{"formula": "orthorhombic BaZnF₄ (110) deposited on orthorhombic Si₂N₂O (100)", "xc": "r²SCAN+rVV10", "shortest film–substrate distance [angstrom]": 1.60}
{"formula": "F-43m NiMnSb(100) on F-43m CdTe(100)", "xc": "r²SCAN+rVV10", "shortest film–substrate distance [angstrom]": 2.49, "potential step due to the interface dipole [eV]": -0.858}
{"formula": "cubic Ir (111) deposited on rhombohedral MoS₂ (0001)", "xc": "r²SCAN+rVV10", "shortest film–substrate distance [angstrom]": 2.35, "potential step due to the interface dipole [eV]": 0.648}
{"formula": "fcc Al (110) deposited on orthorhombic PbBi₂S₄ (001), coincidence cell 3", "xc": "r²SCAN+rVV10", "shortest film–substrate distance [angstrom]": 2.27, "potential step due to the interface dipole [eV]": -0.600}
{"formula": "fcc Pt (100) deposited on cubic Lu₂O₃ (100)", "xc": "r²SCAN+rVV10", "shortest film–substrate distance [angstrom]": 2.03, "potential step due to the interface dipole [eV]": 0.833}
{"formula": "cubic VN (100) deposited on tetragonal Ba₃In₂O₆ (001)", "xc": "r²SCAN+rVV10", "shortest film–substrate distance [angstrom]": 1.88, "potential step due to the interface dipole [eV]": 1.31}
{"formula": "P63/mmc Zn(0001) on C2/m Sb2AsS2(20-1)", "xc": "r²SCAN+rVV10", "shortest film–substrate distance [angstrom]": 2.77, "potential step due to the interface dipole [eV]": 0.0771}
{"formula": "Fm-3m TiN(100) on P42/nmc HfO2(100)", "xc": "r²SCAN+rVV10", "shortest film–substrate distance [angstrom]": 2.00, "potential step due to the interface dipole [eV]": 0.101}
{"formula": "ZrSi2-type HfGe₂ (001) deposited on orthorhombic SrNb₆O₁₆ (010)", "xc": "r²SCAN+rVV10", "shortest film–substrate distance [angstrom]": 1.99, "potential step due to the interface dipole [eV]": -0.945}
{"formula": "β-PbF₂ (111) deposited on cubic Si (111)", "xc": "r²SCAN+rVV10", "shortest film–substrate distance [angstrom]": 1.67}
{"formula": "P63/mmc InSe(0001) on Fd-3m Si(111), fit 2", "xc": "r²SCAN+rVV10", "shortest film–substrate distance [angstrom]": 2.39}
{"formula": "rhombohedral Ti₅Al₂C₃ (0001) deposited on rhombohedral CdCN₂ (011̄2)", "xc": "r²SCAN+rVV10", "shortest film–substrate distance [angstrom]": 2.10, "potential step due to the interface dipole [eV]": 1.22}
{"formula": "I4/mmm Pt2Si(100) on I-42m Cu2CdGeTe4(001)", "xc": "r²SCAN+rVV10", "shortest film–substrate distance [angstrom]": 2.37, "potential step due to the interface dipole [eV]": 0.793}
{"formula": "fcc Cu (111) deposited on monoclinic Ga₂O₃ (100)", "xc": "r²SCAN+rVV10", "shortest film–substrate distance [angstrom]": 2.25, "potential step due to the interface dipole [eV]": 0.479}
{"formula": "hexagonal WN (0001) deposited on monoclinic HfZrO₄ (102) [ferroelectric hafnia (210)]", "xc": "r²SCAN+rVV10", "shortest film–substrate distance [angstrom]": 1.97, "potential step due to the interface dipole [eV]": 1.40}
{"formula": "cubic NiAl (110) deposited on cubic RbBr (100)", "xc": "r²SCAN+rVV10", "shortest film–substrate distance [angstrom]": 2.98, "potential step due to the interface dipole [eV]": 1.11}
{"formula": "rock-salt HoAs (100) deposited on hexagonal SrIn₂P₂ (0001)", "xc": "r²SCAN+rVV10", "shortest film–substrate distance [angstrom]": 2.67, "potential step due to the interface dipole [eV]": -0.362}
{"formula": "fluorite-type NiSi₂ (111) deposited on hexagonal WS₂ (0001)", "xc": "r²SCAN+rVV10", "shortest film–substrate distance [angstrom]": 3.14, "potential step due to the interface dipole [eV]": -0.0456}
{"formula": "orthorhombic PdSi (101) deposited on cubic PbTe (100)", "xc": "r²SCAN+rVV10", "shortest film–substrate distance [angstrom]": 2.75, "potential step due to the interface dipole [eV]": 0.670}
{"formula": "trigonal Sc₂C (0001) deposited on cubic BAs (111)B", "xc": "r²SCAN+rVV10", "shortest film–substrate distance [angstrom]": 1.52, "potential step due to the interface dipole [eV]": -0.393}
{"formula": "cubic MgSe (100) deposited on cubic C (100)", "xc": "r²SCAN+rVV10", "shortest film–substrate distance [angstrom]": 1.96}
{"formula": "hexagonal Pt₂Si₃ (0001) deposited on rhombohedral SrZrN₂ (101̄4)", "xc": "r²SCAN+rVV10", "shortest film–substrate distance [angstrom]": 1.75, "potential step due to the interface dipole [eV]": 2.57}
{"formula": "hexagonal Nb₂GaC (0001) deposited on rhombohedral NaErS₂ (101̄4)", "xc": "r²SCAN+rVV10", "shortest film–substrate distance [angstrom]": 2.57, "potential step due to the interface dipole [eV]": 1.89}
{"formula": "body-centered tetragonal In (101) deposited on hexagonal LaSeF (0001)", "xc": "r²SCAN+rVV10", "shortest film–substrate distance [angstrom]": 2.81, "potential step due to the interface dipole [eV]": -0.781}
{"formula": "B2 TbMg (110) deposited on cubic CdSe (110)", "xc": "r²SCAN+rVV10", "shortest film–substrate distance [angstrom]": 2.69, "potential step due to the interface dipole [eV]": -0.656}
{"formula": "monoclinic ZrTe₃ (001) deposited on cubic TiPtGe (100)", "xc": "r²SCAN+rVV10", "shortest film–substrate distance [angstrom]": 2.63, "potential step due to the interface dipole [eV]": 0.438}
{"formula": "cubic LaRh₂ (110) deposited on cubic Li₂S (110), coincidence cell 2", "xc": "r²SCAN+rVV10", "shortest film–substrate distance [angstrom]": 2.36, "potential step due to the interface dipole [eV]": 0.381}
{"formula": "P63/mmc Er(0001) on Fm-3m SrS(100)", "xc": "r²SCAN+rVV10", "shortest film–substrate distance [angstrom]": 2.75, "potential step due to the interface dipole [eV]": 1.37}
{"formula": "tetragonal MoO₂ (100) deposited on monoclinic As₂Te₃ (100)", "xc": "r²SCAN+rVV10", "shortest film–substrate distance [angstrom]": 3.09, "potential step due to the interface dipole [eV]": 1.50}
{"formula": "Im-3m V(110) on I4/mmm Ba2SnO4(001), fit 2", "xc": "r²SCAN+rVV10", "shortest film–substrate distance [angstrom]": 1.84, "potential step due to the interface dipole [eV]": 4.06}
{"formula": "B2 HoMg (110) deposited on cubic BP (110)", "xc": "r²SCAN+rVV10", "shortest film–substrate distance [angstrom]": 2.35, "potential step due to the interface dipole [eV]": -1.65}
{"formula": "Fm-3m Al(110) on F-43m GaAs(111)A, fit 4", "xc": "r²SCAN+rVV10", "shortest film–substrate distance [angstrom]": 2.48, "potential step due to the interface dipole [eV]": -0.737}